Computed values

compound & system & method & remark & soft-mode frequency along a [cm-1] & soft-mode frequency along b [cm-1] & soft-mode frequency along c [cm-1] & soft-mode share of the ionic permittivity along a & soft-mode share of the ionic permittivity along b & soft-mode share of the ionic permittivity along c \\
\hline
Ruddlesden-Popper Ba5Ti4O13 & stress-free, space group Fmm2, the ideal Ruddlesden-Popper cell's axes a ≤ b & DFT (PBEsol) & the same calculation in r2SCAN+rVV10 missed its lab check; the cell is polar, so this may be a frozen ferroelectric's response & 158 & 158 & 100 & 0.31 & 0.31 & 0.15 \\
a (111) superlattice of perovskite BaTiO3 and BaZrO3 & 3 and 1 cation planes in turn, stress-free, space group P1, pseudocubic axes a ≤ b ≤ c & DFT (PBEsol) & the same calculation in r2SCAN+rVV10 missed its lab check; functionals give different space groups; the cell is polar, so this may be a frozen ferroelectric's response & 90 & 90 & 145 & 0.31 & 0.13 & 0.18 \\
CaTiO$_3$-based perovskite alloy with 2 Nd on the Ca sublattice and 2 Al on the Ti sublattice per 8 formula units & one stress-free SQS supercell, Pm symmetry, a$_{pc}$ ≤ b$_{pc}$ ≤ c$_{pc}$ & r2SCAN+rVV10 & this method missed its lab check; the perovskite cell's tilts and polarity may come from its cation order; the cell is polar, so this may be a frozen ferroelectric's response & 62 & 140 & 114 & 0.79 & 0.15 & 0.39 \\
perovskite SrZrO3 with 2 N for O and 1 O vacancy in 8 formula units & lowest arrangement found, stress-free, space group P1, pseudocubic axes a ≤ b ≤ c & DFT-LDA & the same calculation in r2SCAN+rVV10 missed its lab check; the cell is polar, so this may be a frozen ferroelectric's response & 36 & 101 & 36 & 0.09 & 0.06 & 0.21 \\
perovskite SrZrO3 with 1 Mg for Zr and 2 La for Sr in 8 formula units & lowest arrangement found, stress-free, space group P1, pseudocubic axes a ≤ b ≤ c & DFT (PBEsol) & the same calculation in r2SCAN+rVV10 missed its lab check; the cell is polar, so this may be a frozen ferroelectric's response & 117 & 151 & 150 & 0.10 & 0.09 & 0.09 \\
perovskite (SrZrO$_3$)_8 cell with Al occupying 1 and Nb occupying 1 of the Zr positions & stress-free P-1 structure, most stable ordering found, pseudocubic frame with a ≤ b ≤ c & DFT-LDA & the same calculation in r2SCAN+rVV10 missed its lab check & 59 & 59 & 59 & 0.25 & 0.46 & 0.27 \\
rutile-structured TiO$_2$ with 2 indium substituted for titanium and 2 interstitially incorporated hydrogen per 8 formula units & lowest-energy configuration found, zero stress, space group Pm, axes of the ideal rutile cell with a ≤ b & r2SCAN+rVV10 & this method missed its lab check; another form of the cell is lower in this method; the cell is polar, so this may be a frozen ferroelectric's response; undoped rutile TiO2 comes out much too soft & 115 & 115 & 111 & 0.23 & 0.30 & 0.23 \\
perovskite BaTiO$_3$ with Ba partly replaced by 1 La and 1 K in 8 formula units & minimum-energy configuration among those sampled, fully optimized, Cm symmetry, a ≤ b ≤ c in pseudocubic notation & DFT-LDA & the same calculation in r2SCAN+rVV10 missed its lab check; the cell is polar, so this may be a frozen ferroelectric's response & 85 & 85 & 80 & 0.19 & 0.19 & 0.25 \\